Simulation summary

* Ba3Hf5O13 [Pmma]: HSE06 hybrid DFT calculated least direct gap 5.26 eV
* Fe2NaK3O8 [C2/c, no. 15]: r2SCAN meta-GGA volume 15.5 Å³/atom
* Sn3Zn2CdN6 [I-4, no. 82]: HSE06 hybrid DFT calculated band gap 0.99 eV
* AlScTeS2 [C2/m, no. 12]: HSE06+D3 volume 23.9 Å³/atom
* Sc2Ba3O6 [I4/mmm, no. 139]: r2SCAN meta-GGA density 5.38 g/cm³, energy above competing phases -11 meV/atom, cohesive energy 6.16 eV/atom
* calcium difluoride [P42/mnm, no. 136], NM calculation: r2SCAN+rVV10 density 2.76 g/cm³, cohesive energy 5.52 eV/atom [measured: CaF2 (Fm-3m): cohesive energy 374 kcal/mol; CaF2 (fluorite, Fm-3m): density 3.2 g/cm³ (specific gravity)]
* HfCa16Si7O32 [Pm, no. 6]: PBE0 volume 14.0 Å³/atom
* Re2MgCu2Cl12 [P2, no. 3]: r2SCAN+rVV10 formation energy -1.04 eV/atom